DFT results

* tetragonal RuPt3 (space group I4/mmm), in the unit cell of RuIr3: r²SCAN resistivity times mean free path, ρλ (in the basal plane) 4.796 10⁻¹⁶ Ω m², resistivity times mean free path, ρλ (along c) 8.695 10⁻¹⁶ Ω m²
* Zn3Ga (space group R-3m): PBEsol resistivity times mean free path, ρλ (in the basal plane) 6.143 10⁻¹⁶ Ω m², resistivity times mean free path, ρλ (along c) 8.542 10⁻¹⁶ Ω m²
* tetragonal Ir2CuAl (space group P4mm), in the unit cell of Ag2CuAl: PBEsol resistivity times mean free path, ρλ (in the basal plane) 7.122 10⁻¹⁶ Ω m², resistivity times mean free path, ρλ (along c) 37.45 10⁻¹⁶ Ω m²
* Ir (iridium), +0.8% biaxial strain parallel to (111): r2SCAN+D3(BJ) resistivity times mean free path, ρλ (in the basal plane) 3.709 10⁻¹⁶ Ω m², resistivity times mean free path, ρλ (along c) 3.808 10⁻¹⁶ Ω m², energy relative to the unstrained cell 4.600 meV/atom, mean in-plane stress, positive in tension 6.429 GPa
* hexagonal CaPtAs (space group P-6m2), in the unit cell of LaPtAs: PBEsol resistivity times mean free path, ρλ (in the basal plane) 12.90 10⁻¹⁶ Ω m², resistivity times mean free path, ρλ (along c) 18.86 10⁻¹⁶ Ω m²
* Sc3CuNi2 (space group P4/mmm): PBEsol resistivity times mean free path, ρλ (in the basal plane) 7.530 10⁻¹⁶ Ω m², resistivity times mean free path, ρλ (along c) 10.62 10⁻¹⁶ Ω m², Poisson's ratio (Hill average) 0.311, longitudinal speed of sound in a polycrystal 5.614 km/s, transverse speed of sound in a polycrystal 2.939 km/s, elastic Debye temperature 391.3 K
* Hf2Zr3Ga (space group P4/mmm): PBEsol resistivity times mean free path, ρλ (in the basal plane) 8.467 10⁻¹⁶ Ω m², resistivity times mean free path, ρλ (along c) 18.95 10⁻¹⁶ Ω m², Poisson's ratio (Hill average) 0.329, longitudinal speed of sound in a polycrystal 4.162 km/s, transverse speed of sound in a polycrystal 2.102 km/s, elastic Debye temperature 255.2 K
* ZrTi2MoGe2 (space group P4mm): PBEsol resistivity times mean free path, ρλ (in the basal plane) 11.02 10⁻¹⁶ Ω m², resistivity times mean free path, ρλ (along c) 26.74 10⁻¹⁶ Ω m², Poisson's ratio (Hill average) 0.304, longitudinal speed of sound in a polycrystal 5.919 km/s, transverse speed of sound in a polycrystal 3.141 km/s, elastic Debye temperature 412.7 K
* hexagonal ScRu3B2 (space group P6/mmm): PBEsol resistivity times mean free path, ρλ (in the basal plane) 13.14 10⁻¹⁶ Ω m², resistivity times mean free path, ρλ (along c) 8.209 10⁻¹⁶ Ω m², Poisson's ratio (Hill average) 0.302, longitudinal speed of sound in a polycrystal 6.993 km/s, transverse speed of sound in a polycrystal 3.723 km/s, elastic Debye temperature 535.4 K
* beta-tin: r2SCAN+rVV10 resistivity times mean free path, ρλ (in the basal plane) 8.417 10⁻¹⁶ Ω m², resistivity times mean free path, ρλ (along c) 9.414 10⁻¹⁶ Ω m²
* tetragonal TaZnAl2 (space group I-4m2): r²SCAN resistivity times mean free path, ρλ (in the basal plane) 15.98 10⁻¹⁶ Ω m², resistivity times mean free path, ρλ (along c) 14.68 10⁻¹⁶ Ω m²
* Pd2CuAl (space group P4/mmm): r²SCAN resistivity times mean free path, ρλ (in the basal plane) 21.82 10⁻¹⁶ Ω m², resistivity times mean free path, ρλ (along c) 12.39 10⁻¹⁶ Ω m²
* tetragonal WPt3 (space group I4/mmm): r²SCAN resistivity times mean free path, ρλ (in the basal plane) 7.947 10⁻¹⁶ Ω m², resistivity times mean free path, ρλ (along c) 15.58 10⁻¹⁶ Ω m²
* rhombohedral SrMgCu2 (space group R3m): PBEsol resistivity times mean free path, ρλ (in the basal plane) 12.31 10⁻¹⁶ Ω m², Poisson's ratio (Hill average) 0.300, longitudinal speed of sound in a polycrystal 3.821 km/s, transverse speed of sound in a polycrystal 2.041 km/s, elastic Debye temperature 239.7 K
* tetragonal TiIrCu (space group I4mm), in the unit cell of TiNiCu: PBEsol resistivity times mean free path, ρλ (in the basal plane) 27.04 10⁻¹⁶ Ω m², resistivity times mean free path, ρλ (along c) 68.26 10⁻¹⁶ Ω m²
* tetragonal ScCo2BSi (space group I4mm): PBEsol resistivity times mean free path, ρλ (in the basal plane) 14.18 10⁻¹⁶ Ω m², resistivity times mean free path, ρλ (along c) 7.607 10⁻¹⁶ Ω m², Poisson's ratio (Hill average) 0.240, longitudinal speed of sound in a polycrystal 7.806 km/s, transverse speed of sound in a polycrystal 4.565 km/s, elastic Debye temperature 668.7 K
* tetragonal TaZnGe2 (space group P4/mmm): r²SCAN resistivity times mean free path, ρλ (in the basal plane) 7.738 10⁻¹⁶ Ω m², resistivity times mean free path, ρλ (along c) 9.382 10⁻¹⁶ Ω m²
* tetragonal ZrAl2Si (space group I-4m2): PBEsol resistivity times mean free path, ρλ (in the basal plane) 27.86 10⁻¹⁶ Ω m², resistivity times mean free path, ρλ (along c) 41.93 10⁻¹⁶ Ω m²
* hexagonal TaSnSe2 (space group P-6m2): r²SCAN resistivity times mean free path, ρλ (in the basal plane) 16.71 10⁻¹⁶ Ω m², resistivity times mean free path, ρλ (along c) 61.06 10⁻¹⁶ Ω m²
* tetragonal Nb3Ru (space group P4/mmm): PBEsol resistivity times mean free path, ρλ (in the basal plane) 8.852 10⁻¹⁶ Ω m², resistivity times mean free path, ρλ (along c) 10.72 10⁻¹⁶ Ω m²
* ZnSn (space group P-6m2): PBEsol resistivity times mean free path, ρλ (in the basal plane) 6.775 10⁻¹⁶ Ω m², resistivity times mean free path, ρλ (along c) 6.923 10⁻¹⁶ Ω m²
* rhombohedral Ba2Au (space group R-3m): r²SCAN resistivity times mean free path, ρλ (in the basal plane) 26.73 10⁻¹⁶ Ω m², resistivity times mean free path, ρλ (along c) 20.23 10⁻¹⁶ Ω m²
* tetragonal ZrPd2Cu (space group I4/mmm), in the unit cell of ZrPd2Au: PBEsol resistivity times mean free path, ρλ (in the basal plane) 14.09 10⁻¹⁶ Ω m², resistivity times mean free path, ρλ (along c) 15.03 10⁻¹⁶ Ω m²
* tetragonal ZrPd2Ag (space group I4/mmm): r²SCAN resistivity times mean free path, ρλ (in the basal plane) 14.29 10⁻¹⁶ Ω m², resistivity times mean free path, ρλ (along c) 15.16 10⁻¹⁶ Ω m²